With CCSD(T)//ωB97X-D3(BJ), we obtain for the Si2H5 + H channel of gas-phase Si2H6 dissociation (remark: not checked against measurements) a bond dissociation energy at 0 K of 3.77 eV.
With transition-state theory on r2SCAN+rVV10, we obtain for WF6 adsorbed on a full inhibitor layer of aniline (bound by aniline → C6H6N* + ½ H2; 4.5 per nm²) on clean TiN(100) (1.78 nm² slab cell, gas phase at 10 Pa) (remark: not checked against measurements; with estimated vibrations) a log10 of the equilibrium fractional coverage by the intact molecule, ignoring reactions (400 °C) of -8.2.
With RPBE ΔSCF on r2SCAN+rVV10 geometries, we obtain for a C atom (bonded to 2 O and C) of intact adsorbed CF3COOH on Ru(0001) with a quarter monolayer of atomic oxygen adsorbed at hcp hollows in a (2×2) arrangement (θ = 0.99 nm⁻²) (remark: not checked against measurements) a core-level C 1s binding-energy shift (relative to C bonded to 2 O and C in gaseous CF3COOH, after adding the adsorbate-free surface's work function) of -3.55 eV.
With B2GP-PLYP-D3(BJ)//ωB97X-D3(BJ), we obtain for the GaCl2 + H channel of gas-phase GaHCl2 dissociation (remark: not checked against measurements) a bond dissociation energy at 0 K of 3.21 eV.
Calculations on gaseous GeH2(iBu) (name: dihydrido(isobutyl)germanium) with ωB97X-D3(BJ) yield a zero-point energy of 3.723 eV.
With r2SCAN, we obtain for an O atom (bonded to 3 In and 1 Ga; 3.27 Å from the defect) at interstitial H (charge -1; as H on metal; nearest metals In at 1.9 Å, In at 1.9 Å, Ga at 2.7 Å, Zn at 3.0 Å and Zn at 3.0 Å) in amorphous mixed oxide of indium, gallium and zinc in the atomic proportions 3:1:1 (remark: such values missed their lab check; a learned potential made the glass; usually not the lowest form at this charge; includes a lasting rearrangement of the glass; the sign means little, as η is near 1) a quadrupole coupling C_Q of ¹⁷O of 2.42 MHz and a field-gradient asymmetry η of 0.92.
With HSE06-D3(BJ)//r2SCAN+rVV10, we obtain for the reaction N-H* + AlEt3 → N-AlEt2* + C2H6 (first ligand exchange) on AlN(10-10), with one NH2 on each top Al and one H on each top N (0.93 nm² cell) (remark: r2SCAN+rVV10 missed its lab check on barriers) an activation barrier (from the adsorbed state) of 1.11 eV, a transition-state energy (relative to the separated reactants) of -0.61 eV and a reverse barrier (from the adsorbed products) of 2.10 eV.
With HSE06, we obtain for an O vacancy with added 2 H near the interface of amorphous SiO2 on amorphous InGaZnO4 (model 2) (0.5 Å into the amorphous SiO2 from interface 2) (remark: one site in one model; includes a wider rearrangement of the stack; not checked against measurements) a binding energy (positive if bound) relative to 2 free H atoms (charge +2 before and after) of 6.65 eV and a binding energy (positive if bound) relative to 2 free H atoms (Fermi level at the CBM of amorphous InGaZnO4) of 6.60 eV.
With TASK, we obtain for near-interfacial V_O in an amorphous Al2O3/InGa3Zn2O8 bilayer, both layers amorphous (4.0 Å from interface 2 in a-Al2O3, coordinated by 3 Al) (remark: one site in one model; one charge is only metastable; the defect moves or rebonds away from this site; a lower structure may be missing; the same calculation in HSE06 missed its lab check) a transition level above valence band of amorphous InGa3Zn2O8 (+2/+1) of 4.70 eV and a transition level above valence band of amorphous InGa3Zn2O8 (+2/0) of 3.53 eV.
Calculations on the tetragonal P42/nmc phase of ZrO2 with Si on 6.25% of the cation sublattice and charge-uncompensated vacancies on 3.12% of the O sublattice (relaxed lattice parameters and positions (zero stress), one Zr30Si2O62 SQS, no configurational averaging) with r2SCAN+rVV10 (remark: not checked against measurements) yield a shortest edge of the pseudocubic cell of 5.058 Å, a middle edge of the pseudocubic cell of 5.067 Å and a longest edge of the pseudocubic cell of 5.170 Å.
Calculations on the gas-phase reaction SiH2(NEt2)2 + HF → SiHF(NEt2)2 + H2 with ωB97M(2)//PBE0-D3(BJ) (remark: not checked against measurements; the barrier from the reactants' complex may be much higher) yield an activation enthalpy at 298 K (one step, from separated reactants) of 100.6 kJ/mol.
Calculations on Ba2Pd [Pnma] (geometry optimized at the r²SCAN level, axis convention b < a < c) with HSE06 + Boltzmann transport with a constant mean free path (remark: the same calculation in r2SCAN missed its lab check; so anisotropic that a polycrystal's value can lie far from the mean) yield an ordinary weak-field Hall coefficient at 295 K (negative if electron-like) (field along a) of 10.9 ×10⁻¹⁰ m³/C, an ordinary weak-field Hall coefficient at 295 K (negative if electron-like) (field along b) of 10.7 ×10⁻¹⁰ m³/C, an ordinary weak-field Hall coefficient at 295 K (negative if electron-like) (field along c) of 3.18 ×10⁻¹⁰ m³/C and an ordinary weak-field Hall coefficient at 295 K (negative if electron-like) (averaged over directions) of 8.26 ×10⁻¹⁰ m³/C.
Calculations on Ta migration by the vacancy mechanism in Ta2N [P-31m] (self-diffusion, rich limits set by the pure elements or spontaneous vacancies, ignoring other compounds) with PBEsol on r2SCAN geometries (remark: the same calculation in r2SCAN missed its lab check; diffusion in real samples may be far faster) yield an activation energy of diffusion with equilibrium vacancies (Ta-rich) of 6.45 eV and an activation energy of diffusion with equilibrium vacancies (N-rich) of 4.87 eV.
With r2SCAN+rVV10, we obtain for the reaction Cl* + H* → HCl(g) (recombinative desorption) at neighbouring atoms of two dimers in one row (Si-Cl and Si-H) on Si(001)-2×1 with H background coverage around the reaction site and one Sn atom just beneath that site (2.36 nm² supercell) a zero-point correction to the activation barrier of -0.09 eV and a zero-point correction to the reaction energy (to the separated products) of -0.08 eV.
With HSE06, we obtain for the (F_{O}–H_{i}) defect complex in disilicon dinitride oxide (Si2N2O) [Cmc21] (charge -1, spin 1/2, about Cs symmetry, nucleus: H with 2 Si at 1.76 to 1.77 Å, part of the defect, 1.76 Å from the atom with the most spin) (remark: this charge is never the stable one) a principal ¹H hyperfine value (smallest in size) of 258 MHz, a principal ¹H hyperfine value (middle in size) of 260 MHz and a principal ¹H hyperfine value (largest in size) of 269 MHz.
Calculations on the B_{i} defect in boron nitride (BN) [F-43m] (charge 0, spin 1/2, about C2v symmetry, nucleus: B with 4 N at 1.43 to 1.60 Å, 1.43 Å from the atom with the most spin, mean of 2 alike) with HSE06 (remark: in a test radical the isotropic part was over 25% off the all-electron value) yield an isotropic ¹¹B hyperfine coupling a of -12.9 MHz and an axial ¹¹B hyperfine coupling b (A∥ = a + 2b) of 2.42 MHz.
With ωB97M-V/SMD//B3LYP-D4, we obtain for NH3-induced Si–Si bond scission in the silicon model cluster SiH2(SiH3)–SiH3 in the aqueous phase (microsolvated by 3 additional H2O, c(etchant) = 1 mol/L, direct path without an adduct) (remark: this method missed its lab check) a Gibbs energy barrier at 25 °C (largest rise from the reactants or any minimum reached first) of 149.9 kJ/mol, a log10 of the Eyring rate per bond in s⁻¹ (25 °C, 1 mol/L of etchant) of -13.5 and a log10 of the second-order Eyring rate constant per bond in L mol⁻¹ s⁻¹ (25 °C, dilute limit) of -13.5.
With PBEsol on rescaled r2SCAN geometries, we obtain for interstitial He (He_{i}) diffusion in tungsten (W) [Im-3m] (remark: not checked against measurements) a migration barrier for diffusion in three dimensions (without zero-point energy) of 0.07 eV and a migration barrier for diffusion in three dimensions (with zero-point energy from r2SCAN) of 0.06 eV.
With scalar-relativistic r2SCAN, we obtain for an isolated neutral Re–Pb atom pair (most stable electronic state found within the spin-unrestricted approach) a net number of unpaired spins (2 Å apart) of 3.
With PW6B95-D3(BJ)//ωB97X-D3(BJ), we obtain for the reaction Co(CH2CHCH2)(CO)3(g) + SiH2Cl2(g) → Co(SiHCl2)(CO)3(g) + CH3CHCH2(g) (remark: not checked against measurements; part of the path wasn't followed, so the barrier may be higher) an activation enthalpy at 298 K (from separated reactants, singlet path) of 79.7 kJ/mol.
Calculations on N2 adsorbed on Ru/Si-terminated CsCl-type RuSi(110) with detailed balance with unit sticking on rev-vdW-DF2 (remark: this method missed its lab check on binding energies) yield a log10 of the desorption rate constant in s⁻¹ (200 °C) of 10.1, a log10 of the desorption rate constant in s⁻¹ (300 °C) of 11.0 and a log10 of the desorption rate constant in s⁻¹ (400 °C) of 11.6.
With HSE06-D3//r2SCAN+rVV10, we obtain for MeOH adsorbed on amorphous SiO2 with 4.1 OH per nm² (adsorbed without dissociation, 0.69/nm²) (remark: the same calculation in r2SCAN+rVV10 missed its lab check; one small patch, and a learned potential made the glass; the surface is metastable, as it has a lower form) an adsorption energy (negative if bound) of -0.89 eV.
Calculations on Mn at the coincidence-lattice interface between Rh(111) and Si-terminated 3C-SiC(111) (interfacial solute density of one atom per 0.75 nm², 4:3 surface cells in coincidence at 30°, SiC side strained by 0.7% and 0.7%) with r2SCAN (remark: this method missed its lab check; an idealized interface, with no sites tried inside the SiC; the conductor would break within itself first) yield a Rice-Wang change in the work of separation per solute atom (negative if embrittling) (solute on the Rh fracture surface) of -0.13 eV and a change in the work of separation per area (solute on the Rh fracture surface) of -0.03 J/m².
With r2SCAN+rVV10, we obtain for a polar o-phase (Pca21) Hf0.5Zr0.5O2 (100) film with 6 layers of metal ions and vacuum on both sides ([001] polar axis, layer-by-layer Hf/Zr ordering, adsorbate-free (1×2) cell) (remark: not checked against measurements; the k-mesh can miss a band edge) an electron affinity (from the bulk band edge, polarization's positive face) of 3.30 eV and an electron affinity (from the bulk band edge, polarization's negative face) of 3.50 eV.
With B3LYP-D4/C-PCM, we obtain for the second transition state in the aqueous cleavage of the Hf-O bond of Hf(OH)3-OAl(OH)2(H2O) (a cluster model of doped or mixed HfO2) by HF (3 further explicit waters, etchant at 1 mol/L, a path on which the metal first binds the new group; at this point: Hf-O breaks) a Hf-O distance (bond to the leaving group) of 2.963 Å and a magnitude of the imaginary frequency of 97 cm-1.
With r2SCAN+rVV10, we obtain for a neutral Ge atom on Si's site in clean Si(001)-2×1, calculated in a cell of four dimers (cell area 1.18 nm²) (remark: its k-points omit Γ, so the gap may be too wide) a highest occupied level of the slab (with Ge in the fourth atomic layer (between the dimer rows), relative to vacuum) of -5.33 eV, a lowest unoccupied level of the slab (with Ge in the fourth atomic layer (between the dimer rows), relative to vacuum) of -4.88 eV, a highest occupied level of the slab (with Ge in the fourth atomic layer (under a dimer row), relative to vacuum) of -5.33 eV and a lowest unoccupied level of the slab (with Ge in the fourth atomic layer (under a dimer row), relative to vacuum) of -4.88 eV.
Calculations on an O atom (bonded to 1 In and 2 Ga; 2.85 Å from the defect) at interstitial H (charge -1; as H on metal; nearest metals Ga at 1.8 Å, In at 2.0 Å, Ga at 2.8 Å, Ga at 3.0 Å and Ga at 3.2 Å) in amorphous mixed oxide of indium, gallium and zinc in the atomic proportions 2:3:1 with HSE06 on r2SCAN geometries (remark: such values missed their lab check; a learned potential made the glass; usually not the lowest form at this charge) yield a quadrupole coupling C_Q of ¹⁷O of 6.59 MHz.
Calculations on the aqueous cleavage of the Si-N bond of SiF3-N(SiH3)2 (a cluster model of silicon nitride) by water (helped by NH4⁺) (3 additional explicit H₂O, etchant at 1 mol L⁻¹, associative reaction path) with LC-ωPBE-D3(BJ)/SMD//B3LYP-D4 (remark: this method missed its lab check; in ωB97M-V/SMD it lies below a neighboring minimum, so is no barrier from that side) yield a Gibbs energy of the second transition state relative to the separated reactants (H transfer, 25 °C) of 12.1 kJ/mol.
With r2SCAN+rVV10//rev-vdW-DF2, we obtain for the reaction MoH2Cp2* → MoH2(Cp)* + (Cp)* on Mo(110) precovered with 11.4 H per nm² (1.75 nm² cell) (remark: the same calculation in rev-vdW-DF2 missed its lab check on clean surfaces' barriers) an energy of the transition state relative to the gas-phase reactant of -3.75 eV.
With r2SCAN, we obtain for the Σ17 (530)[001] symmetric tilt grain boundary in C11b MoSi2 a shortest Mo-Mo distance of 2.97 Å, a shortest Mo-Si distance of 2.41 Å and a shortest Si-Si distance of 2.38 Å.
With HSE06 on r2SCAN geometries, we obtain for an O atom (bonded to 4 In; 2.37 Å from the defect) at an O vacancy holding two H (charge +2; as one H on metal and a hydroxyl; the missing O was bonded to 2 In and 2 Ga; nearest metals Ga at 2.0 Å, In at 2.2 Å, Ga at 2.2 Å, In at 2.7 Å and Ga at 3.4 Å) in amorphous In-Ga-O with In:Ga = 3:1 (remark: such values missed their lab check; a learned potential made the glass) a quadrupole coupling C_Q of ¹⁷O of 1.88 MHz.
Calculations on interstitial H at the C core of the basal 90° Shockley partial in silicon carbide (SiC) [P63mc] (4H polytype, Burgers vector 1/3⟨1-100⟩, line along ⟨11-20⟩, glide plane (0001), core structure: glide set, with the double-period reconstruction, one defect per 12.3 Å of line) with r2SCAN (remark: this method missed its lab check in Si) yield a binding energy to the dislocation (positive if they attract, Fermi level at mid-gap, charge 0 at the core and +1 in the bulk) of 2.12 eV, a binding energy to the dislocation (positive if they attract, charge +1) of 1.32 eV, a binding energy to the dislocation (positive if they attract, charge 0) of 2.70 eV and a binding energy to the dislocation (positive if they attract, charge -1) of 1.82 eV.